Computed values

* SrZn₅ (F4̄3m): AM05 N(E) within ~0.2 eV of EF 0.366 states/eV per atom
* A15 Mo₃Ir, +1% axial strain in the [111] direction: HSE12 N(E) within ~0.2 eV of EF 0.697 states/eV per atom, energy relative to the unstrained structure 1.274 meV per atom, σ (uniaxial, tension positive) 2.557 GPa
* RuZn₆ (Fm3̄m): AM05 N(E) within ~0.2 eV of EF 0.406 states/eV per atom
* ordered Sn₀.₂₅Si₀.₂₅Ge₀.₅ (P3m1), (0001) plane strained biaxially by +3%: HLE17 (remark: doubtful: the k-mesh, or the interpolation on it, may be too coarse) N(E) within ~0.2 eV of EF 0.052 states/eV per atom